- amorphous HfO2 with 6.7 F per nm², reaction Ru(tmm)(CO)3 → Ru(tmm)(CO)2* + CO (Ru(tmm)(CO)3 = tricarbonyl(trimethylenemethane)ruthenium) at a full inhibitor layer of butanethiol (bound by BuSH + F* → C4H9S* + HF; 4.2 per nm²), 1.19 nm² cell: optB88-vdW//r2SCAN+rVV10 (remark: not checked against measurements; a surface atom is drawn up, over an unknown barrier; one patch of a glass that a learned potential made; the slab has a lower form) reaction energy with the products still adsorbed, referenced to the separated reactants 2.14 eV, net reaction energy with reactants and products at infinite separation 2.16 eV
- amorphous SiO2 with 4.1 OH per nm², carrying the product of O-H* + Ru(cymene)(chd) → O-Ru(cymene)(chd·H)*, reaction Ru(cymene)(chd·H)* + H2 → RuH(cymene)(chd·H)* + H* (with that H on an atom that held the fragment), 1.45 nm² cell, gas at 10 Pa: transition-state theory on optB88-vdW//r2SCAN+rVV10 (remark: not checked against measurements; a lower path may exist; one patch of a glass that a learned potential made; the precursor's own reaction is doubtful; the slab has a lower form) Arrhenius activation energy for reaction from the adsorbed state (250 °C) 1.14 eV, lg(k/s⁻¹) for the reaction starting from the adsorbed state, 250 °C -1.2, log10 of the gross forward rate per site in s⁻¹ at 250 °C, not corrected for the reverse reaction -7.0
- bare Ru(0001), H2 adsorbed on a full inhibitor layer of N,N-dimethylaniline (bound by PhNMe2 → C8H10N* + ½ H2; 1.9 per nm²), 1.57 nm² cell: RPBE//r2SCAN+rVV10 (remark: r2SCAN+rVV10 missed its lab check on layers' densities and losses) adsorption energy for molecular (undissociated) adsorption, negative if favorable 0.14 eV
- bare TiN(100), bis(ethylcyclopentadienyl)ruthenium adsorbed on a full inhibitor layer of butanoic acid (bound by nPrCOOH → C4H7O2* + ½ H2; 5.6 per nm²), less one molecule per cell,, 1.78 nm² cell: r2SCAN+rVV10 interatomic distance of the closest molecule–inhibitor hydrogen–hydrogen pair 2.22 Å, z-position of the precursor Ru relative to the top heavy atom of the undisturbed layer 2.0 Å, net molecular charge in the adsorbed state (Bader partitioning) 0.01 e
- bare Cu(110), reaction [C5H14NSi]* + HfCl4 → Cl* + [C5H14NSi]HfCl3* at a full inhibitor layer of (dimethylamino)trimethylsilane (bound by SiMe3(NMe2) → SiC5H14N* + ½ H2; 1.9 per nm²), 1.08 nm² cell, gas at 10 Pa: transition-state theory on optB88-vdW//r2SCAN+rVV10 (remark: not checked against measurements; from a constrained structure, not a true saddle; the product can fall back, so it assumes a further step that takes 1 s; the top may be a constrained point on the way into the layer; with estimated vibrations) log10 of the site-normalized net reaction rate in s⁻¹ at 150 °C, with competing channels neglected -0.4, log10 of the site-normalized net reaction rate in s⁻¹ at 250 °C, with competing channels neglected -2.7, log10 of the site-normalized net reaction rate in s⁻¹ at 350 °C, with competing channels neglected -4.2
- bare Mo(110) surface, reaction Si(OH)(OtBu)3 → Si(OH)(OtBu)2* + OtBu* (Si(OH)(OtBu)3 = tris(tert-butoxy)(hydroxy)silane) at a full inhibitor layer of aniline (bound by aniline → C6H6N* + ½ H2; 2.6 per nm²), less one molecule per cell,, 1.54 nm² cell, gas at 10 Pa: transition-state theory on rev-vdW-DF2//r2SCAN+rVV10 (remark: not checked against measurements; the product can fall back, so it assumes a further step that takes 1 s; with estimated vibrations) log10 of the site-normalized net reaction rate in s⁻¹ at 150 °C, with competing channels neglected -20.0, log10 of the site-normalized net reaction rate in s⁻¹ at 250 °C, with competing channels neglected -18.7, log10 of the site-normalized net reaction rate in s⁻¹ at 350 °C, with competing channels neglected -18.4
- amorphous WO3 with 4.1 OH per nm² (a model of tungsten's native oxide), tetrakis(dimethylamido)molybdenum adsorbed, 1.46 nm² cell, gas at 10 Pa: transition-state theory on HSE06-D3(BJ)//r2SCAN+rVV10 (remark: not checked against measurements; one patch of a glass that a learned potential made) log10 of the equilibrium fractional coverage by the intact molecule at 250 °C, ignoring reactions -6.5
- bare W(110) surface, triisobutylaluminium adsorbed on a full inhibitor layer of butanethiol (bound by BuSH → C4H9S* + ½ H2; 6.1 per nm²), less one molecule per cell,, 1.48 nm² cell: r2SCAN+rVV10 (remark: not checked against measurements; the reference layer relaxed to a lower form) adsorption energy for molecular (undissociated) adsorption, negative if favorable -0.72 eV
- hydroxylated m-ZrO2(-111), bridging OH coverage 4.5 nm⁻², bis(acetylacetonato)dicarbonylruthenium adsorbed, 1.33 nm² cell, gas at 10 Pa: transition-state theory on ωB97M-V//r2SCAN+rVV10 (remark: not checked against measurements; crowded by its periodic images; includes a rearrangement of the surface; the adsorbed molecule has a nearly broken bond) log10 of the equilibrium fractional coverage by the intact molecule at 250 °C, ignoring reactions 0.0
- hydroxylated hexagonal La2O3(0001), with 10.0 OH per nm², tricarbonyl(2,3-dimethylbutadiene)ruthenium adsorbed, 1.20 nm² cell: rev-vdW-DF2//r2SCAN+rVV10 (remark: not checked against measurements; the slab has a lower form; the surface has many forms, and lower ones may exist) adsorption energy for molecular (undissociated) adsorption, negative if favorable -0.64 eV